{"compound": "alpha-quartz silica", "system": "F-vacancy pair (F_O–V_O), overall spin moment 1 μB when the defect charge is +2, 0 μB when it is +1, metastable arrangement when it is +2", "method": "HISS", "remark": "one charge is never the lowest (negative U); the pair isn't bound at some charges; from an extrapolated curve; such barriers missed their lab check, and real ones can be far lower", "Marcus barrier for hole capture in charge state +1 [eV]": 0.36}
{"compound": "m-zirconia", "system": "Ag replacing Zr (Ag_Zr), overall spin moment 1 μB when the defect charge is -2, 0 μB when it is -3", "method": "HSE06", "remark": "the host also self-traps holes; such barriers missed their lab check, and real ones can be far lower", "Marcus barrier for hole capture in charge state -3 [eV]": 0.53}